## YPdCuSn2 (I-4m2)
r²SCAN results
states at Fermi level with spin-orbit coupling: 0.35 per eV per atom

## CuZnSn (F-43m)
r²SCAN results
states at Fermi level with spin-orbit coupling: 0.30 per eV per atom

## C3H7NS (P2_12_12_1)
r²SCAN+rVV10 results
quadrupole coupling size (S): 30.7 MHz
highest NQR line (S): 17.4 MHz

## Zn(NH3)2Se4 (P2_1)
HSE results
computed least direct gap: 1.95 eV
computed band gap with spin-orbit coupling: 1.82 eV

## Y2HfZn6 (P6/mmm)
r²SCAN results
remark: metallic, and in good metals electrons carry most of the heat
bulk over shear modulus: 1.57
longitudinal sound speed: 4.67 km/s
transverse sound speed: 2.74 km/s
mean sound speed: 3.04 km/s
Debye temperature: 342 K
minimum lattice thermal conductivity: 0.80 W/(m K)

## La3CuSn3 (C2/m)
r²SCAN results
states at the Fermi level: 0.46 per eV per atom

## TlUOBr4 (C2/m)
r²SCAN+rVV10 shifted to the HSE06 gap results
onset of direct absorption at 1 per μm: 3.33 eV
computed onset above band gap: 0.59 eV
onset of direct absorption at 10 per μm: 3.70 eV
direct absorption at 589 nm: 0.00 per μm
efficiency of an ideal solar cell 0.5 μm thick by direct absorption: 2.0 %

## LaNiAgP2 (P4/nmm)
r²SCAN results
mean interband ε2 from 800 to 2500 nm: 20

## SrAu11Zn (C2/m)
r²SCAN results
energy of formation: -0.26 eV/atom

## FeAl4 (C2/c)
r²SCAN results
states at the Fermi level: 0.33 per eV per atom

## SmFe2Ge2 (I4/mmm)
r²SCAN results
elastic constant (C11): 173 GPa
elastic constant (C12): 90.1 GPa
elastic constant (C13): 70.8 GPa
elastic constant (C33): 187 GPa
elastic constant (C44): 54.8 GPa
elastic constant (C66): 83.8 GPa

## CaZn(SO4)2 (C2/m)
r²SCAN shifted to the HSE06 gap results
refractive index at long wavelengths: 1.63
electronic permittivity: 2.67
refractive index at 589 nm: 1.65
birefringence at long wavelengths: 0.023
birefringence at 589 nm: 0.023
Abbe number: 79